Simulation summary

Pt₅Co (space group P4/mmm) / EAM (force field) / elastic stiffness coefficient c44 86.26 GPa / Voigt-Reuss-Hill Poisson ratio ν_VRH 0.383 / isotropic aggregate VP 4.240 km/s / speed of sound (shear waves, polycrystal) 1.844 km/s / elastic Debye temperature θD 255.3 K
Ga₂GeTe (space group I4̄2d) / PET-MAD-S 1.6 (machine-learned potential) / elastic stiffness coefficient c44 39.06 GPa / Voigt-Reuss-Hill Poisson ratio ν_VRH 0.271 / isotropic aggregate VP 4.191 km/s / speed of sound (shear waves, polycrystal) 2.349 km/s / elastic Debye temperature θD 261.4 K
AlBa₂ (space group P6̄2m) / MACE-MPA-0 (machine-learned potential) / elastic stiffness coefficient c44 12.77 GPa / Voigt-Reuss-Hill Poisson ratio ν_VRH 0.383
ordered MgSe₀.₅Te₀.₅ (space group P3m1) / PET-MAD-S 1.6 (machine-learned potential) / elastic stiffness coefficient c44 10.16 GPa / Voigt-Reuss-Hill Poisson ratio ν_VRH 0.355 / isotropic aggregate VP 4.044 km/s / speed of sound (shear waves, polycrystal) 1.918 km/s / elastic Debye temperature θD 207.0 K
AlSr₂O₄ (space group I4/mmm) / MACE-MPA-0 (machine-learned potential) / elastic stiffness coefficient c44 50.97 GPa / Voigt-Reuss-Hill Poisson ratio ν_VRH 0.280 / isotropic aggregate VP 6.010 km/s / speed of sound (shear waves, polycrystal) 3.322 km/s / elastic Debye temperature θD 464.2 K
LiLuS2 (space group I41/amd) / PET-OMAD-S (machine-learned potential) / elastic stiffness coefficient c44 18.72 GPa / Voigt-Reuss-Hill Poisson ratio ν_VRH 0.295 / isotropic aggregate VP 4.251 km/s / speed of sound (shear waves, polycrystal) 2.293 km/s / elastic Debye temperature θD 286.8 K
InSrBa₂ (space group I4̄) / PET-OMat-S (machine-learned potential) / elastic stiffness coefficient c44 5.33 GPa / Voigt-Reuss-Hill Poisson ratio ν_VRH 0.351
BiZnFr (space group P6̄m2) / PET-MAD-S 1.6 (machine-learned potential) / elastic stiffness coefficient c44 8.34 GPa / Voigt-Reuss-Hill Poisson ratio ν_VRH 0.254 / isotropic aggregate VP 2.366 km/s / speed of sound (shear waves, polycrystal) 1.359 km/s / elastic Debye temperature θD 131.3 K
CuPt₁₄Ta (space group P4/mmm) / PET-OMat-S (machine-learned potential) / elastic stiffness coefficient c44 94.25 GPa / Voigt-Reuss-Hill Poisson ratio ν_VRH 0.368
CrCoPt2 (space group P4/mmm) / HSE06 hybrid DFT (remark: doubtful) / elastic stiffness coefficient c44 110.2 GPa / Voigt-Reuss-Hill Poisson ratio ν_VRH 0.302 / isotropic aggregate VP 4.095 km/s / speed of sound (shear waves, polycrystal) 2.179 km/s / elastic Debye temperature θD 297.7 K
AuTi₄N₃ (space group P6₃/mmc) / PET-OMat-S (machine-learned potential) / elastic stiffness coefficient c44 89.45 GPa / Voigt-Reuss-Hill Poisson ratio ν_VRH 0.285
Al₆CoSi₂ (space group P6̄2m) / PET-OMat-S (machine-learned potential) / elastic stiffness coefficient c44 28.26 GPa / Voigt-Reuss-Hill Poisson ratio ν_VRH 0.324